Calculated properties

r2SCAN predicts that a neutral P monovacancy (V_P) (site 2 of 3) in In2PSb (Pm) (relative to the pure elements, supercell of 24 atoms) has an E_form of 2.6 eV. PET-OMat-S (machine-learned potential) predicts that a neutral Ni vacancy (site 1 of 4) in Fe2RhNi9 (P4/mmm) (48-atom cell, from the pure elements) has an E_form of 1.4 eV. HSE06 predicts that a neutral Co-on-Ru antisite (site 2 of 2) in Ru3Rh2CoAl6 (Immm) (24-atom cell, from the pure elements) (remark: doubtful: it includes the strain energy of another functional's geometry) has an E_form of 0.9 eV. HSE06 gives a neutral Br monovacancy (V_Br) (site 2 of 3) in Li2TlMnBr6 (P-1) (relative to the pure elements, supercell of 30 atoms) (remark: doubtful: it includes the strain energy of another functional's geometry) an E_form of 0.5 eV. HSE06 predicts that a neutral native Pd interstitial (Pd_i) in Y4Pd3Cu (Pmm2) (relative to the pure elements, supercell of 32 atoms) (remark: doubtful: it includes the strain energy of another functional's geometry) has an E_form of -0.3 eV. PBEsol predicts that a neutral O interstitial in Hf4Zr4CN7 (Cm) (48-atom cell, from the pure elements) has an E_form of -0.4 eV. PET-OMAD-S (machine-learned potential) predicts that a neutral B monovacancy (V_B) in AlB2-type molybdenum diboride (24-atom supercell, Mo-rich conditions) has an E_form of -0.9 eV. r2SCAN predicts that a neutral O interstitial in anatase-type SnO2 (I41/amd) (30-atom cell, Sn-rich) has an E_form of 4.9 eV. PET-OMAD-S (machine-learned potential) predicts that a neutral Ga monovacancy (V_Ga) in Ba3AuGa (Fmmm) (relative to the pure elements, supercell of 30 atoms) has an E_form of 1.4 eV. r2SCAN-L gives a neutral Ta monovacancy (V_Ta) (site 2 of 2) in TiAlTa2C4 (P2/m) (relative to the pure elements, supercell of 32 atoms) (remark: doubtful: it includes the strain energy of another functional's geometry) an E_form of 6.4 eV. r2SCAN gives a neutral Zn vacancy (site 1 of 5) in Cd2HgZn5S8 (P1) (32-atom cell, from the pure elements) an E_form of 4.5 eV. PBEsol gives a neutral Se vacancy (next to 3 Ba and 3 La) in BaLa2Se3 (P-3m1) (24-atom cell, from the pure elements) an E_form of 4.6 eV. r2SCAN gives a neutral Nb-on-W antisite defect (Nb_W) in Ta2NbWC2 (P3m1) (relative to the pure elements, supercell of 24 atoms) an E_form of -0.9 eV. r2SCAN predicts that a neutral Pt-on-B antisite defect (Pt_B) in Sr2CaPt6PdB2 (P-1) (relative to the pure elements, supercell of 36 atoms) has an E_form of 3.9 eV. r2SCAN+rVV10 predicts that a neutral Cs monovacancy (V_Cs) in Cs2SrMnBr6 (P-3m1) (relative to the pure elements, supercell of 30 atoms) has an E_form of 4.7 eV. r2SCAN+SOC predicts that a neutral Ir-on-In antisite defect (Ir_In) in MgIr2In (P4/mmm) (relative to the pure elements, supercell of 32 atoms) has an E_form of 1.4 eV. SevenNet-l3i5 (machine-learned potential) predicts that a neutral Si-on-Sn antisite defect (Si_Sn) (site 2 of 4) in Sn4SiGe5 (Cm) (relative to the pure elements, supercell of 30 atoms) has an E_form of 0.0 eV. r2SCAN predicts that a neutral Ta monovacancy (V_Ta) (6-fold site) in Ta5MoN6 (P31m) (relative to the pure elements, supercell of 36 atoms) has an E_form of 1.9 eV. vdW-DF2 predicts that a neutral In vacancy (site 1 of 4) in In4Al3P4As3 (P1) (28-atom cell, from the pure elements) has an E_form of 3.0 eV. r2SCAN predicts that a neutral N interstitial defect (N_i) in MgAu6In (P-6m2) (relative to the pure elements, supercell of 24 atoms) (remark: doubtful) has an E_form of 2.4 eV. r2SCAN predicts that a neutral Hg monovacancy (V_Hg) in Cd2HgZnS4 (P1) (relative to the pure elements, supercell of 32 atoms) has an E_form of 3.2 eV. LDA gives a neutral Se monovacancy (V_Se) (site 3 of 3) in Ge2SSe (P3m1) (relative to the pure elements, supercell of 48 atoms) (remark: doubtful: it includes the strain energy of another functional's geometry) an E_form of 2.5 eV. HSE06 gives a neutral Cd monovacancy (V_Cd) (site 2 of 3) in Cd3Zn3Se5Te (Cm) (relative to the pure elements, supercell of 36 atoms) (remark: doubtful: it includes the strain energy of another functional's geometry) an E_form of 4.0 eV. LDA gives a neutral Mo-on-W antisite defect (Mo_W) in TaW2MoSe8 (P-6m2) (relative to the pure elements, supercell of 36 atoms) (remark: doubtful: it includes the strain energy of another functional's geometry) an E_form of -0.4 eV. PBEsol gives a neutral In monovacancy (V_In) in MgInAl (P4/nmm) (relative to the pure elements, supercell of 54 atoms) an E_form of 0.5 eV. rVV10 gives a neutral Pb monovacancy (V_Pb) in PbN2S2 (P2_12_12_1) (relative to the pure elements, supercell of 40 atoms) an E_form of 2.9 eV. HSE06 predicts that a neutral Ta monovacancy (V_Ta) in TaNbW2C3 (R3m) (relative to the pure elements, supercell of 28 atoms) (remark: doubtful: it includes the strain energy of another functional's geometry) has an E_form of 3.0 eV. r2SCAN+D3(BJ)-ATM gives a neutral Rh-on-Sc antisite defect (Rh_Sc) in ScRh3C (Pm-3m) (relative to the pure elements, supercell of 35 atoms) an E_form of 4.7 eV. PBEsol predicts that a neutral Al-on-Zn antisite defect (Al_Zn) in Zn2CrAl3O8 (R-3m) (relative to the pure elements, supercell of 28 atoms) has an E_form of -1.0 eV. r2SCAN predicts that a neutral Pb monovacancy (V_Pb) (next to 5 Se and 1 Te) in Pb5CdSe3Te3 (P1) (relative to the pure elements, supercell of 24 atoms) has an E_form of 2.3 eV. r2SCAN+SOC gives a neutral Zn monovacancy (V_Zn) in Tl2ZnSiTe4 (I-42m) (relative to the pure elements, supercell of 32 atoms) an E_form of 2.3 eV. PBEsol gives a neutral Al monovacancy (V_Al) in Zn7Al (C2/m) (32-atom supercell, Al-rich conditions) (remark: doubtful) an E_form of 0.3 eV.